Computed values

| formula | symmetry | functional | remark | energy of mixing from La2PtCu3 and La2PtAg3 in the Pmm2 structure [meV/atom] |
|---|---|---|---|---|
| La₄Pt₂Cu₅Ag | Fmm2 | rev-vdW-DF2 | doubtful: it includes the strain energy of another functional's geometry | 2.065 |
| La₄Pt₂CuAg₅ | Fmm2 | rev-vdW-DF2 | doubtful: it includes the strain energy of another functional's geometry | 15.18 |